Compound & Symmetry & Case & lab value & Functional & Remark & Result \\
\hline
orthorhombic YScInN3 & Pmmn & - & - & r²SCAN & - & average electron effective mass 0.42 m_0 \\
hexagonal yttrium oxide(10-11) slab & P-3m1 & 16.6 Å slab & bulk Y2O3 (Ia-3): band gap = 5.6 eV (approximate) & r²SCAN & - & calculated band gap 0.88 eV \\
monoclinic Sr2HfBiO6(010) slab & P21/c & 8.9 Å slab & - & WC & doubtful: a missing or small moment may come from starting with too little spin, or none & work function φ 5.18 eV \\
monoclinic La4As2SbBi & P2/m & Lu_La (next to 3 As, 2 Bi and 1 Sb), substituted fraction x = 1/16 & - & TM & - & electronic density of states near the Fermi level (within about 0.4 eV) 0.203 states/eV per atom \\
tetragonal LaScIn(100) slab & P4/nmm & 9.4 Å slab & - & PET-OMAD-S (machine-learned potential) & doubtful: the cells may differ in a second way, such as a distortion that only some of them made, so their differences needn't come from the stated change & E_surf 0.90 J/m² \\
K2PdF6 & P-3m1 & neutral Pd interstitial, 27-atom cell & - & HSE & doubtful & calculated largest Eg near the Fermi energy 1.760 eV \\
CeMnNi4 & F-43m & - & - & PBEsol+U & - & electronic density of states near the Fermi level (within about 0.4 eV) 1.033 states/eV per atom; spin polarization ratio near the Fermi energy -37.53 %; largest atomic spin magnetic moment 3.748 μB \\
tetragonal cobalt distannide & I4/mcm & Hf_Co, substituted fraction x = 1/8 & - & r²SCAN & - & energy of substitution -0.17 eV \\